First-principles data

Compound	Symmetry	Functional	Result
C2H2N4O3	P21/c	r2SCAN with spin–orbit coupling	magnitude of the valence-band spin splitting 0.00 meV; valence-band spin-splitting constant 0.00 eV Å; energy separation of the spin-split conduction bands 0.00 meV; spin-splitting parameter α of the conduction band 0.00 eV Å
Ir₃NiHf₄	I4/mmm, tetragonal	r2SCAN	reflection dip wavelength λ_dip 440 nm; reflectance R(λ_dip) 36 %
V₃SbP₆O₂₄	P1, triclinic	r2SCAN	effective valence band density of states (300 K) 7.3e+20 cm^-3; E(VB) − E(VB−1) in the spin channel of the valence-band maximum 0.04 eV; energy spacing ΔE between the α- and β-spin valence-band tops 1.58 eV
KPu2F6	I4/mmm	r2SCAN+U	interband contribution to ε2 at 0.5 eV 0.00; interband contribution to ε2 at 0.75 eV 0.00; interband contribution to ε2 at 1 eV 0.15; interband contribution to ε2 at 1.25 eV 0.30; interband contribution to ε2 at 1.5 eV 0.58; interband contribution to ε2 at 2 eV 0.24